Computed values

Compound  Space group  System  Theory  Adsorption energy of whole CO2 in r2SCAN [eV]
Ni2Sn  P63/mmc  (11-20) surface  r2SCAN meta-GGA  -0.18
(011) Mn3SnBi surface  Pnma  -  r2SCAN meta-GGA  -1.01
(10-10) Ni3HgIn2 surface  P6/mmm  -  r2SCAN meta-GGA  -0.22
(0001) Na2PtCuSn2 surface  P3m1  -  r2SCAN meta-GGA  -1.21
(101) NaRhSn surface  Pnma  -  r2SCAN meta-GGA  -1.57
NaRh2Au2In7  Cmm2  (201) surface  r2SCAN meta-GGA  -0.58